Calculated properties

Crystal, Case, Method, Remark, Total energy with respect to the rutile phase [meV per formula unit]
anatase TiO2 co-doped with 1 Bi on Ti and 1 F on O sites per 16 formula units, "most stable configuration found, fully relaxed cell", LDA, the same calculation in r2SCAN+rVV10 missed its lab check; the rutile cell can't hold a distortion that may lower it; these methods wrongly put other TiO2 phases below rutile, -31.6